[r2SCAN-D4//ωB97X-D3(BJ)] WO(NH2)F3···NH3 precursor complex on the gas-phase protolysis pathway to WO(NH2)2F2 + HF, singlet (remark: not checked against measurements): enthalpy at 298 K relative to the separated reactants = -94.3 kJ/mol
[r2SCAN on r2SCAN+rVV10 geometries] bare GaN(10-10), O atom (bonded to C, and to Ga of the surface) of intact adsorbed HCOOH, coverage 1.01 per nm² (remark: at best metastable, as a reacted form is lower): Bader charge of O (ground state) = -1.19 e, Bader charge of O (with the core hole, counting its charge) = -0.69 e, adsorbate's gain of Bader electrons with the core hole (which overstates the charge transfer) = 0.40
[DFT-r2SCAN] α-quartz SiO2 (P3_221), B interstitial defect (B_i), net spin 1 μB at charge 0 and 0 μB at charge -1, in a metastable form at charge -1 (remark: one charge is never the lowest (negative U); a lower electronic state was found; one vibration describes it poorly; such barriers missed their lab check, and real ones can be far lower): classical capture barrier from the configuration-coordinate curves (electron capture at charge 0) = 0.20 eV, Marcus capture barrier (electron capture at charge 0) = 0.07 eV, Marcus capture barrier (hole capture at charge -1) = 0.92 eV
[rev-vdW-DF2] an adlayer of Cp on Rh(100), 1.16 nm² cell (remark: not checked against measurements): mean formation energy per adsorbate (0.9 per nm², against CH4(g) and H2(g)) = 3.15 eV, mean formation energy per adsorbate (1.7 per nm², against CH4(g) and H2(g)) = 3.20 eV, mean formation energy per adsorbate (2.6 per nm², against CH4(g) and H2(g)) = 3.33 eV, mean formation energy per adsorbate (3.4 per nm², against CH4(g) and H2(g)) = 3.39 eV
[DFT-r2SCAN] interstitial-type O defect near the boundary of non-crystalline HfO2 on non-crystalline InGa3Zn2O8, 0.3 Å into the amorphous InGa3Zn2O8 from interface 1, bonded to 1 O + 2 Zn at charge +1, bonded to 2 Hf + 2 Zn at charge -2 (remark: one site in one model; includes a wider rearrangement of the stack; not converged with the cell's size; the same calculation in HSE06 missed its lab check): effective correlation energy U (charge 0) = 0.61 eV
[HSE06-D3//r2SCAN+rVV10] HNMe2 adsorbed on fluorinated α-Al2O3(0001), with 5.1 terminal F and 5.1 bridging F per nm², coverage 0.73 per nm², intact (remark: not checked against measurements; a bond of the surface opens): adsorption energy (negative if bound) = -1.87 eV
[r2SCAN+rVV10] bare (110)-oriented Mo, band of the symmetric Mo-B stretch of B bonded to four Mo (one mode per cell) at the reacting site after the step BH3 → BH2* + H*, 1.1 nm² cell (remark: such values missed their lab check in r2SCAN+rVV10; the product may have lower forms): harmonic wavenumber = 535 cm-1, harmonic wavenumber with D in place of H = 503 cm-1
[DD-PBE0 on HSE06 geometries] monoclinic ZrO2 (P2_1/c), Os dopant on a Zr site (Os_Zr), charge 0, spin 1, about C1 symmetry, nucleus: O with 3 Zr at 2.07 to 2.15 Å, 2.81 Å from the atom with the most spin: isotropic ¹⁷O hyperfine coupling a = -7.51 MHz, axial ¹⁷O hyperfine coupling b (A∥ = a + 2b) = -2.19 MHz, quadrupole coupling eQVzz/h of ¹⁷O = 1.71 MHz, net spin on the atom (in its Voronoi cell) = 0.029 electrons